When gaseous Al(hfac)I2 (hfac: hexafluoroacetylacetonate) is calculated with PBE0-D3(BJ), the central Al to ligand I bond distance is 2.465 Å, the central Al to ligand O bond distance is 1.83 Å, the net atomic charge of the central Al (IAO analysis) is 0.84 e and the Bader partial charge on the central aluminum atom is 2.38 e.
We ran r2SCAN+rVV10 on SrHfO<sub>3</sub> perovskite with 2 Al on Hf sites and 1 oxygen vacancy per 8 f.u. (lowest arrangement found, stress-free, space group Amm2) (remark: not checked against measurements) and found that its computed band-gap energy is 3.83 eV.
We ran r2SCAN-D4/SMD//B3LYP-D4 on the aqueous oxidation of the Ge-Ge bond of Ge(GeH3)F2-GeH3 (a cluster model of germanium) by HO2⁻ (3 further explicit waters, etchant at 1 mol/L, multistep oxidation) (remark: this method missed its lab check; no saddle was found, so a constrained structure stands in for it) and found that its free energy of the Ge–O bond-forming transition state TS1 relative to the isolated reactants at 25 °C is 16.5 kJ/mol.
When a freestanding ZrO<sub>2</sub> membrane with (201) faces and 5 cation layers, derived from the antipolar orthorhombic Pbca polymorph (indexed with a = 10.1 Å, b = 5.3 Å, c = 5.1 Å, no adsorbates) is calculated with one-shot HSE06 on r2SCAN+rVV10 orbitals and geometries (remark: not checked against measurements; it may have no barrier to the lower form; only metastable; the k-mesh can miss a band edge), the surface ionization potential on the side where the vacuum level lies higher is 6.99 eV, the surface ionization potential on the side where the vacuum level lies lower is 6.71 eV, the χ (face with higher E<sub>vac</sub>) is 2.15 eV, the E<sub>vac</sub> − E<sub>CBM</sub> on the side where the vacuum level is lower is 1.87 eV and the computed band-gap energy (counting any surface states) is 4.84 eV.
We ran harmonic transition-state theory on RPBE//rev-vdW-DF2 on cyclo[CH<sub>2</sub>CH<sub>2</sub>CH<sub>2</sub>CH<sub>2</sub>CH<sub>2</sub>]* + * → cyclo[CH<sub>2</sub>CH<sub>2</sub>CH<sub>2</sub>CH<sub>2</sub>CH]* + H* on NiAl(110) (Al/Ni-terminated) and found that its 300 °C reverse rate constant per site at unit coverages, log10(k/s⁻¹) is 8.0 and its log10 of the reactive sticking probability at 300 °C is -19.0.
When an O atom (bonded to 4 In; 2.82 Å from the defect) at interstitial H (charge -1; as a hydroxyl; nearest metals In at 2.6 Å, In at 2.7 Å, In at 2.8 Å, In at 2.9 Å and In at 2.9 Å) in amorphous form of In<sub>2</sub>O<sub>3</sub> is calculated with HSE06 on r2SCAN geometries (remark: such values missed their lab check; a learned potential made the glass; it may ionize in a larger cell; metals trap two of the electrons, and in HSE06 such forms are almost never as stable as charge +1; includes a lasting rearrangement of the glass), the ¹⁷O quadrupolar coupling constant C_Q is -1.76 MHz.
We ran HSE06 on r2SCAN+rVV10 geometries on P42/nmc tetragonal HfO<sub>2</sub> containing 12.5% indium and 12.5% niobium on the metal sites (stress-free, Hf<sub>24</sub>In<sub>4</sub>Nb<sub>4</sub>O<sub>64</sub> SQS supercell, one configuration) (remark: the same calculation in r2SCAN+rVV10 missed its lab check; the tetragonal cell is distorted, and is tetragonal only on average) and found that its relative energy with respect to the ferroelectric Pca2_1 phase is 38.9 meV per formula unit.
We ran r2SCAN+rVV10//rev-vdW-DF2 on AlH adsorbed on Mo(110) (remark: the same calculation in rev-vdW-DF2 missed its lab check; some starts fell apart, so it may be short-lived) and found that its formation energy with respect to solid Al and gas-phase H<sub>2</sub> is -0.86 eV.
When the aqueous H<sub>2</sub>O<sub>2</sub> + Hf(NH<sub>2</sub>)<sub>3</sub>(NHHf(NH<sub>2</sub>)<sub>3</sub>) reaction that gives Hf(NH<sub>2</sub>)<sub>4</sub> + Hf(NH<sub>2</sub>)<sub>3</sub>(OOH) (1 molar in pure water, molecules treated as undissociated, explicit solvent omitted) is calculated with ωB97M-V/C-PCM//B3LYP-D4 (remark: checked against only a few measurements), the G(products) − G(reactants) at 25 °C is -62.5 kJ/mol.
We ran r²SCAN on the Sc-rich antiphase boundary on (1 0 0) with displacement vector 1/2[1 -1 0] in L12 Al3Sc and found that its maximum interstitial hole radius, hole centre to nearest atom centre is 2.05 Å.
We ran HSE06-D3(BJ)//r2SCAN+rVV10 on the etch step (*O)SiF3 + HF(g) → *OH + SiF4(g) (HF breaking the last Si-O back bond, with a neighbouring group of the surface as the proton's relay; once the site has reacted with 2 HF) on non-crystalline SiO<sub>2</sub> with free OH at an areal density of 1.4 nm⁻² (Si center with bond distances of 1.56, 1.57 and 1.58 Å to F and 1.59 Å to O before reaction, 1.59 Å bond cleaved, 1.45 nm² simulation cell) (remark: one patch of a glass that a learned potential made; one site of one small amorphous model; the surface is metastable, as it has a lower form) and found that its computed E<sub>g</sub> of the thin slab before reaction, surface states included is 7.06 eV, its slab HOMO energy vs. vacuum before the reaction step is -9.25 eV, its slab conduction band minimum (CBM) including surface states, relative to vacuum, before reaction is -2.19 eV, its computed E<sub>LUMO</sub> − E<sub>HOMO</sub> of the reacted thin slab (surface states counted, any gas product removed) is 6.98 eV, its top of the slab's occupied states relative to vacuum at the end of the step, with any evolved gas removed is -8.57 eV and its E<sub>LUMO</sub> of the reacted slab (E<sub>vac</sub> = 0, any gas product removed) is -1.58 eV.
We ran r²SCAN on a nitrogen-on-oxygen substitution (N<sub>O</sub>) in indium gallium zinc oxide [#10] (ordered cation arrangement, at the O site with 2 Ga and 2 Zn nearest neighbours, mean distance 1.99 Å, net magnetization 2 μB in charge state +1 and 1 μB in charge state 0, metastable structure in charge state 0) (remark: one charge is never the lowest (negative U); such energies were too low in their lab check) and found that its vertical luminescence energy for conduction-band electron capture, initial defect charge +1 is 1.04 eV and its vertical absorption energy for exciting a valence band electron to the defect at charge +1 is 0.76 eV.
We ran r2SCAN ΔSCF on C on O's site next to N on O's site in HfZrO4 [Pc] (polar orthorhombic phase, Hf and Zr in alternate (001) planes, charge -1, on the O site with 2 Hf at 2.12 to 2.24 Å and 2 Zr at 2.15 to 2.26 Å and the O site with 2 Zr at 2.04 to 2.16 Å and 1 Hf at 2.13 Å, atom: N with 1 C at 1.52 Å, 2 Hf at 2.07 to 2.88 Å and 2 Zr at 2.18 Å, part of the defect) (remark: such values missed their lab check) and found that its N 1s XPS chemical shift vs. N on the O site (q = -1) is 1.31 eV, its N 1s BE shift due to initial-state effects, relative to the N-on-O defect at q = -1 is 1.24 eV and its N 1s XPS shift due to final-state effects (referenced to nitrogen substituting for oxygen in the -1 charge state) is 0.07 eV.
We ran ωB97M-V//ωB97X-D3(BJ) on gaseous ZnCl2(AsH3) (name: (arsine)dichlorozinc) and found that its energy change of the anion on relaxation from the neutral geometry is -0.83 eV.
We ran r2SCAN-D4/SMD//B3LYP-D4 on the aqueous cleavage of the Si-N bond of Si(NH2)2F-NHSiH3 (a cluster model of silicon nitride) by water (6 further explicit waters, in pure water, associative path) (remark: this method missed its lab check; in ωB97M-V/SMD it lies below a neighboring minimum, so is no barrier from that side) and found that its relative Gibbs energy of TS2 (hydrogen transfer, 25 °C, separated reactants as zero) is 34.0 kJ/mol, its Gibbs energy ΔG of transition state 3 (involving 2 hydrogen transfers) at 25 °C referenced to the reactants at infinite separation is 30.6 kJ/mol and its G(TS5) − G(separated reactants) for H transfer at 25 °C is -1.7 kJ/mol.
We ran LDA on wurtzite Ga0.75Sc0.25N with Lu on 12.5% of the cation sites (stress-free, one quasi-random Ga30Sc12Lu6N48 cell) (remark: not checked against measurements) and found that its clamped static relative permittivity perpendicular to the c axis is 11.02 and its static k value along c at fixed strain is 14.89.
We ran r2SCAN+rVV10 on a 4-atom Sb cluster on Si(111), with one CH3 on each top Si atom (lowest form found, unreacted with the surface) (remark: this method missed its lab check) and found that its E<sub>b</sub>/n relative to isolated adatoms (positive = attractive) is 2.22 eV, its cluster binding energy per atom with respect to atoms in vacuum (> 0 if bound) is 2.37 eV and its fragmentation energy into adsorbed clusters of 2 and 2 atoms is 3.32 eV.
When Co(CH<sub>2</sub>CHCH<sub>2</sub>)(CO)(ads) → Co(CO)(ads) + CH<sub>2</sub>CHCH<sub>2</sub>(ads) on mixed-terminated (Co/Si) CoSi<sub>2</sub>(110) is calculated with rev-vdW-DF2 (remark: this method puts whole depositions too far uphill), the ΔE<sub>rxn</sub> (species adsorbed separately) is -1.29 eV.
When HfCp(NMe2)3 adsorbed on bare Si0.5Ge0.5(100), with buckled dimers (p(2×2)) (coverage 0.82 per nm², reacted: split into HfC9H17N2 (on Ge) and C2H6N (on Si), 1 Hf-N bond opened) is calculated with RPBE-D3//r2SCAN+rVV10 (remark: the same calculation in r2SCAN+rVV10 missed its lab check; one random arrangement of the alloy; other products may be lower), the energy of reactive adsorption from the gas phase, negative for exothermic adsorption is -2.06 eV.
When adsorbed SiCl<sub>2</sub> on Ir(111) is calculated with r2SCAN+rVV10//rev-vdW-DF2 (remark: the same calculation in rev-vdW-DF2 missed its lab check), the binding energy to the surface (negative if bound) is -4.19 eV and the formation energy relative to HCl(g), SiH<sub>4</sub>(g) and H<sub>2</sub>(g) is -4.10 eV.
We ran HSE06 on interstitial Mg in WO3 [P21/c] (with the pure elements as reservoirs) (remark: a lower state may be missing; not checked against measurements) and found that its defect formation energy E^f for a mid-gap Fermi level is -5.54 eV, its q minimizing the formation energy E<sub>f</sub>(q) at E<sub>F</sub> = E<sub>g</sub>/2 above the VBM is 2 e, its E<sub>f</sub>(q = +2, E<sub>F</sub> = E<sub>VBM</sub>) is -8.65 eV and its E<sub>f</sub>(q = +1, E<sub>F</sub> = E<sub>VBM</sub>) is -5.66 eV.
When Si<sub>3</sub>H<sub>8</sub> adsorbed at the (011) face of IrSi with Si termination (axis convention b < a < c) is calculated with RPBE//rev-vdW-DF2 (remark: the same calculation in rev-vdW-DF2 missed its lab check; some starts fell apart, so it may be short-lived), the binding energy to the surface (negative if bound) is 0.42 eV and the formation energy w.r.t. SiH<sub>4</sub>(g) + H<sub>2</sub>(g) is 0.62 eV.
When the Shockley partial with its Burgers vector at 30° to the dislocation line in indium monophosphide [#216] (Burgers vector 1/6⟨112⟩, line along ⟨110⟩, glide plane (111), core structure: glide set, with its core atoms paired along the line, dipole array with cores 20 Å apart) is calculated with r²SCAN (remark: not checked against measurements), the average dislocation core energy of the In-core and P-core dislocations, core cutoff radius b is 0.143 eV/Å, the average line energy of the In- and P-terminated dislocation cores, sum of core, elastic strain and fault terms is 0.340 eV/Å, the elastic energy prefactor Kb²/(4π) of the dislocation line is 0.104 eV/Å and the average excess volume per unit length of the In-core and P-core dislocations is 1.3 Å³/Å.
When an In atom dissolved interstitially in amorphous Al<sub>3</sub>O<sub>3</sub>N (q = +1 e, averaged over the simulation cells) is calculated with DD-PBE0 on r2SCAN geometries (remark: not checked against measurements; a learned potential made the glass), the E<sub>m</sub> for migration 10 Å away from the lowest-energy site is 3.62 eV.